lanthanum bismuth titanium oxide La2BiTiO6 (space group Fm-3m, #225) by PET-OMat-S (machine-learned potential) -> lowest ω_opt(Γ) (< 0 if imaginary) -232.5 1/cm
barium calcium titanium oxide BaCaTi2O6 (space group Imm2, #44) by SevenNet-l3i5+D3(BJ) (machine-learned potential) -> lowest ω_opt(Γ) (< 0 if imaginary) -101.5 1/cm
K2PdPbO4 (space group I-4m2) by DFT-PBE -> lowest ω_opt(Γ) (< 0 if imaginary) -172.0 1/cm
MnFe5Ni6 (space group P4/mmm) by MACE-MPA-0 (machine-learned potential) -> lowest ω_opt(Γ) (< 0 if imaginary) 55.69 1/cm
calcium palladium arsenide CaPd2As2 (space group I4/mmm, #139) by PET-OMat-S (machine-learned potential) -> lowest ω_opt(Γ) (< 0 if imaginary) 30.55 1/cm
MgZnGe2O6 (space group R3, #146) by SevenNet-l3i5 (machine-learned potential) -> lowest ω_opt(Γ) (< 0 if imaginary) 122.7 1/cm
calcium aluminum tin oxide CaAl2SnO6 (space group R32, #155) by SevenNet-0 (machine-learned potential) -> lowest ω_opt(Γ) (< 0 if imaginary) -201.2 1/cm
hafnium zirconium titanium sulfide Hf2ZrTiS8 (space group P2/m, #10), under uniaxial strain of +4.5% in the [010] direction, other dimensions fixed by PET-OMat-S+D3(BJ) (machine-learned potential) -> lowest ω_opt(Γ) (< 0 if imaginary) -95.18 1/cm
zinc selenide, +2% (001) biaxial strain by DFT-PBEsol -> lowest ω_opt(Γ) (< 0 if imaginary) 201.8 1/cm
gold cadmium tin sulfide Au2CdSnS4 (space group I-42m, #121) by PBEsol+D3 -> lowest ω_opt(Γ) (< 0 if imaginary) -35.96 1/cm
Sc2YAl2N5 (space group C2/m) by PET-MAD-S 1.6+D3(BJ) (machine-learned potential) -> lowest ω_opt(Γ) (< 0 if imaginary) -110.1 1/cm
Cd2SSe (space group R3m, #160) by DFT-PBEsol -> lowest ω_opt(Γ) (< 0 if imaginary) 37.61 1/cm